## InGaO3 (Cmc21), -1% biaxial strain in the (010) plane
LAK results
electron effective mass: 0.27 electron masses